Crystal & Space group & Case & Functional & Computed energy band gap [eV] \\
\hline
Cu$_2$LiF$_5$ & No. 63 & [001] axis strained by +2.4%, remaining dimensions unchanged & PBEsol & 0.0 \\